Simulation summary

| Crystal | Space group | System | Method | Elastic strain energy [meV/atom] | Applied uniaxial stress (σ > 0 for tension) [GPa] |
|---|---|---|---|---|---|
| KLaTi2O6 | C2/m | +2% uniaxial strain along [010] | GGA-PBEsol | 3.056 | 2.934 |